Calculated properties

Compound; System; Functional; Remark; Result
the gas-phase dissociation B(NH2)(NHtBu)2 → B(NH2)(NHtBu) + NHtBu; -; B2GP-PLYP-D3(BJ)//ωB97X-D3(BJ); not checked against measurements; bond dissociation energy at 0 K 4.90 eV
TiN(111) capped by a complete NH layer occupying the next N layer's sites; reaction N-H* + ZnEt2 → N-ZnEt* + C2H6 (first ligand exchange), 0.93 nm² slab cell; r2SCAN+rVV10; -; "Bader charge of the reacting H atom at the transition state 0.38 e; Bader charge of the reacting Zn atom at the transition state 0.99 e; Bader charge of the reacting C atom at the transition state -0.32 e"